| compound | method | Hirshfeld charge of the iridium atom in the product [e] |
|---|---|---|
| the gas-phase oxidative addition Ir(CH2CHCH2)(CO)2 + SiH4 → IrH(CH2CHCH2)(SiH3)(CO)2 | ωB97X-D3(BJ) | 0.05 |